Pd5SnP (P4/mmm) was studied in HSEsol, where its DOS near E_F (about ±0.2 eV) equals 0.366 states/eV per atom.

Cs3AuI2 (I4/mmm) was studied in PBEsol+D3, where its average volume per atom equals 48.7 Å^3/atom.

Within LDA+U, La2Ti2O7 (lanthanum dititanate) (C2/m) (remark: doubtful) is found to have a CBM effective mass of 2.76 m₀.

MgSnO3 (magnesium metastannate) (P21/m) was studied in GGA-PBEsol, where its highest zone-center phonon frequency of the computed cell equals 697.5 cm-1.

Within Tersoff (force field), 4H-silicon carbide (+1% biaxial strain in the (10-10) plane) is found to have an energy difference ΔE with respect to the unstrained lattice of 3.552 meV per atom and a mean in-plane normal stress in the tension-positive convention of 5.543 GPa.

Within DFT-LDA, GaAl2P3 (P3m1) (-2.4% uniaxial strain along [0001], other dimensions held) is found to have a calculated minimum direct energy gap of 1.830 eV.

InGa3P4 (R3m) (on the lattice of InGa3As4) was studied in PET-OMat-S (machine-learned potential) (remark: without LO-TO splitting), where its highest-frequency Γ mode without LO–TO splitting equals 314 cm-1.

Within GGA-PBEsol, ScPdAs (F-43m) (remark: doubtful) is found to have a static dielectric constant κ of 21.6.